α-cristobalite SiO2(101) with 4.9 single silanols per nm², etch step (*NH)SiF3 + HCl(g) → *NH2 + SiClF3(g) (HCl breaking the last Si-N back bond), 1.63 nm² cell | HSE06-D3(BJ)//r2SCAN+rVV10 (remark: the reference surface relaxed to a lower form; the saddle covers only a later part of the step) | computed gap of the thin slab with its surface states (at the transition state): 6.87 eV
amorphous Si3N4 with 4.3 F and 4.3 NH per nm², etch step (*N)2(*NH)SiF + HF(g) + HF(g) → (*N)(*NH)SiF2 + *NH + HF(g) (HF breaking the Si-N back bond (to *N), with a second HF as the proton's relay), at the Si that starts bonded to F at 1.59, N at 1.69, N at 1.80 and N at 1.84 Å, whose 1.80 Å bond breaks, 1.16 nm² cell | r2SCAN+rVV10 (remark: one patch of a glass that a learned potential made; one site of one small amorphous model; the surface is metastable, as it has a lower form) | computed gap of the thin slab with its surface states (before the step): 4.04 eV | computed gap of the thin slab with its surface states (at the transition state): 4.07 eV
(110) surface of silicon with every outermost atom terminated by a single hydrogen atom, etch step (*Si)(*SiH)2Si• + XeF2(g) → (*Si)(*SiH)2SiF + XeF(g) (the dangling bond taking F from XeF2), 1.25 nm² slab model | HSE06-D3(BJ)//r2SCAN+rVV10 (remark: its k-points omit Γ, so the gap may be too wide) | computed gap of the thin slab with its surface states (before the step): 1.57 eV | highest occupied level of the slab (before the step, relative to vacuum): -5.28 eV | lowest unoccupied level of the slab (before the step, relative to vacuum): -3.71 eV | computed gap of the thin slab with its surface states (at the transition state): 1.17 eV
(100) germanium with a 2×1 dimer reconstruction and every dimer atom singly Br-terminated, etch step (*Ge)GeBr3 + HBr(g) → *GeH + GeBr4(g) (HBr breaking the last Ge-Ge back bond; once the site has reacted with 2 HBr), 1.28 nm² slab model | HSE06-D3(BJ)//r2SCAN+rVV10 (remark: includes the strain of a crowded layer; its k-points omit Γ, so the gap may be too wide; the saddle covers only a later part of the step) | computed gap of the thin slab with its surface states (at the transition state): 1.17 eV